compound	case	theory	remark	transition level above valence band of GaAs (+1/-1) [eV]
an As vacancy with added O near the interface of Al2O3 on Ga-terminated GaAs(001)	1.7 Å into the GaAs from interface 1, the upper cation-terminated (001) face of GaAs against Al2O3	DFT-r2SCAN	one site in one model; the same calculation in HSE06 missed its lab check	0.71